{"compound": "Ca₂Co₄B₄ON", "space_group": "Cmmm", "method": "HSE", "remark": "doubtful: the cells may be in different spin or electronic states, so their differences needn't come from the stated change", "energy of mixing from CaCo2B2N and CaCo2B2O in the I4/mmm structure [meV/atom]": 61.37}